With BEEF-vdW, we obtain for Ge substituting for N in Sr3NBi (Pm-3m) (1 in 7) (remark: doubtful) a net spin magnetic moment per cell of 0.183 Bohr magnetons and a largest local magnetic moment (spin contribution) of 0.042 Bohr magnetons.
With r2SCAN meta-GGA, we obtain for Ti substituting for Ge in monoclinic Cu$_{2}$GeO$_{4}$ (C2/c) (1 of 4 replaced) a net spin magnetic moment per cell of 0.000 Bohr magnetons and a largest local magnetic moment (spin contribution) of 0.685 Bohr magnetons.
Calculations on Ir substituting for In in zinc-blende indium(III) phosphide (1 of 16 replaced) with HSE06 hybrid DFT (remark: doubtful) yield a net spin magnetic moment per cell of 2 Bohr magnetons.
Calculations on a neutral Cl interstitial in Rb2ScInCl6 (R-3) (30-atom cell) with TASK yield a net spin magnetic moment per cell of 1 Bohr magnetons and a largest local magnetic moment (spin contribution) of 0.430 Bohr magnetons.